{"compound": "Ba3MnNb2O9", "space_group": "P-3m1", "system": "(01-12) surface", "method": "r2SCAN meta-GGA", "adsorption energy of intact CH₄ (r²SCAN) [eV]": -0.16}
{"compound": "Al4 Cu1 In1 S8", "space_group": "R3m", "method": "r2SCAN meta-GGA", "net magnetic moment μ [μ_B/atom]": 0.00}
{"compound": "MgTi2Al3", "space_group": "Cmmm", "method": "r2SCAN meta-GGA", "calculated VBM–CBM gap [eV]": 0.00}
{"compound": "B1 Rh3 Zr1", "space_group": "Pm-3m", "system": "(111) surface plane", "method": "r2SCAN meta-GGA", "vacuum work function [eV]": 4.96}